Computed values

formula; symmetry; method; E_onset (α = 10 μm⁻¹) [eV]; optical reflectance for 589 nm light [%]; index of refraction at 589 nm; extinction coefficient at 589 nm; index of refraction at 193 nm; extinction coefficient at 193 nm
Mg₂TeSO₈; P-4m2; r2SCAN; 5.183; 3.213; 1.437; 0.000; 1.371; 0.021